Computed values

Q: What does transition-state theory on rev-vdW-DF2//r2SCAN+rVV10 give for the reaction [C6H4N3]* + HfCl4 → Cl* + [C6H4N3]HfCl3 at a full inhibitor layer of benzotriazole (bound by benzotriazole + OH* → C6H4N3* + H2O; 2.1 per nm²) on a-SiO₂ with a surface OH coverage of 4.1 per nm² (1.45 nm² cell, gas at 10 Pa) (remark: not checked against measurements; an unconfirmed saddle; one patch of a glass that a learned potential made; the slab has a lower form; with estimated vibrations)?
A: The log10 of the rate constant from the adsorbed state in s⁻¹ at 250 °C is -2.1.

Q: What does transition-state theory on rev-vdW-DF2//r2SCAN+rVV10 give for the reaction [C4H9S]* + Ru(chd)(CO)3 → [C4H9S]Ru(chd)(CO)2* + CO (Ru(chd)(CO)3 = tricarbonyl(1,3-cyclohexadiene)ruthenium) at a full inhibitor layer of butanethiol (bound by BuSH → C4H9S* + ½ H2; 5.7 per nm²) on clean Ru(0001) surface (1.57 nm² cell, gas at 10 Pa) (remark: not checked against measurements; from a constrained structure, not a true saddle; with estimated vibrations)?
A: The log10 of the rate constant from the adsorbed state in s⁻¹ at 250 °C is -53.8.

Task: estimate the transition-state theory on optB88-vdW//r2SCAN+rVV10 result for the reaction HfCl4 → HfCl3* + Cl* on hydroxylated (1̄11) surface of monoclinic HfO₂ with terminal and bridging OH coverages of 2.3 and 2.3 nm⁻², respectively (1.31 nm² cell, gas at 10 Pa) (remark: r2SCAN+rVV10 missed its lab check on sticking probabilities; a higher saddle may lie on the way; other bonds change too).
Answer: log10 of the rate constant from the adsorbed state in s⁻¹ at 250 °C 9.1

Q: What does transition-state theory on ωB97M-V//r2SCAN+rVV10 give for the reaction Mo(CO)6 → MoC6O6(NH2)* (in which the surface's Si-N bond parts, with what it took from the surface in brackets) at a full inhibitor layer of trichloro(propyl)silane (bound by Si(nPr)Cl3 + H* → SiC3H7Cl2* + HCl; 2.6 per nm²), less one molecule per cell, on NH₂/NH-terminated amorphous Si₃N₄ (4.3 NH₂/nm², 4.3 NH/nm²) (1.16 nm² cell, gas at 10 Pa) (remark: not checked against measurements; from a constrained structure, not a true saddle; its edge-sharing tetrahedra may be unusually reactive; one patch of a glass that a learned potential made; the slab has a lower form; with estimated vibrations)?
A: The log10 of the rate constant from the adsorbed state in s⁻¹ at 250 °C is -9.1.

Q: What does transition-state theory on optB88-vdW//r2SCAN+rVV10 give for the reaction [C2H3O2]* + AlMe2(OiPr) → Me* + [C2H3O2]AlMe(OiPr)* (AlMe2(OiPr) = isopropoxodimethylaluminium) at a full inhibitor layer of acetic acid (bound by AcOH + OH* → C2H3O2* + H2O; 5.4 per nm²), less one molecule per cell, on a-Al₂O₃ with a surface OH coverage of 7.2 per nm² (1.11 nm² cell, gas at 10 Pa) (remark: not checked against measurements; an unconfirmed saddle; one patch of a glass that a learned potential made; the reference layer relaxed to a lower form; the slab has a lower form; with estimated vibrations)?
A: The log10 of the rate constant from the adsorbed state in s⁻¹ at 250 °C is -6.0.

Q: What does transition-state theory on optB88-vdW//r2SCAN+rVV10 give for the reaction SiMe3(NHSiMe3) → Si2C5H16N* + CH3* (SiMe3(NHSiMe3) = hexamethyldisilazane) on clean W(110) surface (1.13 nm² cell, gas at 10 Pa) (remark: r2SCAN+rVV10 missed its lab check on sticking probabilities; with estimated vibrations)?
A: The log10 of the rate constant from the adsorbed state in s⁻¹ at 250 °C is 6.7.

Task: estimate the transition-state theory on HSE06-D3(BJ)//r2SCAN+rVV10 result for the reaction Ru(acac)2(CO)2 → Ru(acac)2(CO)* + CO (Ru(acac)2(CO)2 = bis(acetylacetonato)dicarbonylruthenium) on Cu₂O(100) surface bearing 5.6 bridging OH groups per nm², representing the native oxide of copper (1.43 nm² cell, gas at 10 Pa) (remark: r2SCAN+rVV10 missed its lab check on sticking probabilities; with estimated vibrations).
Answer: log10 of the rate constant from the adsorbed state in s⁻¹ at 250 °C -4.6

Task: estimate the transition-state theory on rev-vdW-DF2//r2SCAN+rVV10 result for the reaction N-H* + Ru(EtCp)(dmpd) → N-Ru(dmpd)* + EtCpH (Ru(EtCp)(dmpd) = (2,4-dimethylpentadienyl)(ethylcyclopentadienyl)ruthenium) on AlN(0001) with 3/4 ML NH₂ and 1/4 ML NH₃ on the top-layer Al atoms (1.00 nm² cell, gas at 10 Pa) (remark: this method missed its lab check on sticking probabilities; crowded by its periodic images; the polar slab has an unscreened field; with estimated vibrations).
Answer: log10 of the rate constant from the adsorbed state in s⁻¹ at 250 °C -18.2

Task: estimate the transition-state theory on HSE06-D3(BJ)//r2SCAN+rVV10 result for the reaction O-H* + Hf(NMe2)4 → O-Hf(NMe2)3* + HNMe2 (Hf(NMe2)4 = tetrakis(dimethylamido)hafnium) at a full inhibitor layer of butanethiol (bound by BuSH + OH* → C4H9S* + H2O; 3.0 per nm²) on hydroxylated monoclinic ZrO2(-111), with 4.5 bridging OH per nm² (1.33 nm² cell, gas at 10 Pa) (remark: not checked against measurements; with estimated vibrations).
Answer: log10 of the rate constant from the adsorbed state in s⁻¹ at 250 °C -5.7